Calculated properties

r2SCAN gives SrMg2Bi2 in I4/mmm an average volume per atom of 31.1 Å^3/atom.
r2SCAN predicts that Rh<sub>2</sub>PdAuNi<sub>4</sub>Ge<sub>4</sub> in I4mm (biaxial ε<sub>∥</sub> = +1.6%, (001) plane) has an average volume per atom of 13.7 Å^3/atom.
LDA gives BaSrAuBi in F-43m an average volume per atom of 31.3 Å^3/atom.
r2SCAN gives ScZrNi<sub>4</sub>Ga<sub>2</sub> in P-6m2 an average volume per atom of 14.3 Å^3/atom.
r2SCAN gives ordered Ga<sub>0.25</sub>Al<sub>0.75</sub>P<sub>0.75</sub>Sb<sub>0.25</sub> in Amm2 an average volume per atom of 22.5 Å^3/atom.
rev-vdW-DF2 predicts that ZnInAlS<sub>4</sub> in I-4 (biaxial ε<sub>∥</sub> = +3%, (100) plane) has an average volume per atom of 23.0 Å^3/atom.
r2SCAN+D3(BJ) gives stannite-type Cu<sub>2</sub>CdSnTe<sub>4</sub> an average volume per atom of 29.7 Å^3/atom.
PBEsol gives BeCd2Zn5Se8 in R3m an average volume per atom of 23.0 Å^3/atom.
PBEsol gives MgTiPtZn in F-43m an average volume per atom of 15.3 Å^3/atom.
MACE-MPA-0 (machine-learned potential) predicts that Hf<sub>2</sub>InC in R3m has an average volume per atom of 17.7 Å^3/atom.
HSEsol gives Mg<sub>2</sub>ZnC<sub>3</sub>N<sub>6</sub> in C2/m (at 4 GPa) an average volume per atom of 10.2 Å^3/atom.
OFR2 predicts that MgYZn2Ga in I-4m2 has an average volume per atom of 18.7 Å^3/atom.